Simulation summary

We ran PBEsol on cubic CaPbScIn (F-43m) and found that its lowest ω<sub>opt</sub>(Γ) (< 0 if imaginary) is 97.18 1/cm.